Computed values

CoAu2InO6 in C2/c, #15 by r2SCAN+U => energy separation between the two highest valence bands 0.00 eV
KInCl3 in P-3, #147 by r2SCAN+rVV10 => energy separation between the two highest valence bands 0.02 eV
MgIn2N2 in R-3m, #166 by r2SCAN meta-GGA => energy separation between the two highest valence bands 0.29 eV
Lu2GeBr2 in R-3m, #166 by r2SCAN+rVV10 => energy separation between the two highest valence bands 0.00 eV
LaO(OH) (lanthanum oxide hydroxide) in P2_1/m, #11 by r2SCAN meta-GGA => energy separation between the two highest valence bands 0.25 eV
BiPd2F11 in I4/mcm, #140 by r2SCAN meta-GGA => energy separation between the two highest valence bands 0.09 eV
RhPSe in Pca2_1, #29 by r2SCAN meta-GGA => energy separation between the two highest valence bands 0.05 eV
La5O4(TeO3)2Cl3 in C2/m, #12 by r2SCAN meta-GGA => energy separation between the two highest valence bands 0.06 eV
LiCa2AcSe4 in P2/m, #10 by r2SCAN+rVV10 => energy separation between the two highest valence bands 0.03 eV
K2Hg3Si2S8 in C2, #5 by r2SCAN+rVV10 => energy separation between the two highest valence bands 0.36 eV
RbAuThSe3 in Cmcm by r2SCAN+rVV10 => energy separation between the two highest valence bands 0.25 eV
DyErCu2O2Se2 in P4mm, #99 by r2SCAN meta-GGA => energy separation between the two highest valence bands 0.00 eV
Y3ScO6 in Cmc2_1, #36 by r2SCAN meta-GGA => energy separation between the two highest valence bands 0.06 eV
LaIrSi in P4/nmm, #129 by r2SCAN meta-GGA => energy separation between the two highest valence bands 0.59 eV
Cs2AgBaBr5 in Cmc2_1, #36 by r2SCAN+rVV10 => energy separation between the two highest valence bands 0.06 eV
Ba2ScO3Br in P4/nmm, #129 by r2SCAN meta-GGA => energy separation between the two highest valence bands 0.00 eV
BaSrTaN3 in C2/c by r2SCAN meta-GGA => energy separation between the two highest valence bands 0.31 eV
PrRhO3 in Pnma by r2SCAN meta-GGA => energy separation between the two highest valence bands 0.17 eV
Fr5AuPoO2 in P4/mmm by r2SCAN+rVV10 => energy separation between the two highest valence bands 0.00 eV
Ac2NBr3 in Ibam, #72 by r2SCAN+rVV10 => energy separation between the two highest valence bands 0.04 eV
BaZrV2O8 in P-3m1, #164 by r2SCAN meta-GGA => energy separation between the two highest valence bands 0.12 eV
RbZnInO3 in P2_1/m, #11 by r2SCAN meta-GGA => energy separation between the two highest valence bands 0.01 eV
Ag2Se (silver(I) selenide) in Cmcm, #63 by r2SCAN meta-GGA => energy separation between the two highest valence bands 0.26 eV
Rb3LuSb2O6 in P-3m1, #164 by r2SCAN meta-GGA => energy separation between the two highest valence bands 0.76 eV